Computed values

YCo₂Al₁₀ (Cmcm) by r²SCAN => interband ε2 (3 eV) 23, interband ε2 (5 eV) 8.7
Sr₂PtAu (P4/mmm) by r²SCAN => interband ε2 (3 eV) 8.0, interband ε2 (5 eV) 4.1
Ti4Rh3Pd2 (C2/m) by r²SCAN => interband ε2 (0.5 eV) 88, interband ε2 (0.75 eV) 59, interband ε2 (1 eV) 41, interband ε2 (1.25 eV) 32, interband ε2 (1.5 eV) 28, interband ε2 (2 eV) 23
AuSc6S4 (Cmcm) by r²SCAN => interband ε2 (3 eV) 5.3, interband ε2 (5 eV) 5.3
Sc₂PtZn (Fm3̄m) by r²SCAN => interband ε2 (3 eV) 7.8, interband ε2 (5 eV) 11
Sc4PtCu3 (R-3m) by r²SCAN => interband ε2 (3 eV) 5.9, interband ε2 (5 eV) 10
Ca₄PdCu₃ (Pmm2) by r²SCAN => interband ε2 (0.5 eV) 50, interband ε2 (0.75 eV) 32, interband ε2 (1 eV) 24, interband ε2 (1.25 eV) 18, interband ε2 (1.5 eV) 14, interband ε2 (2 eV) 12
CaPt2Sn (P63/mmc) by r²SCAN => interband ε2 (3 eV) 9.0, interband ε2 (5 eV) 6.3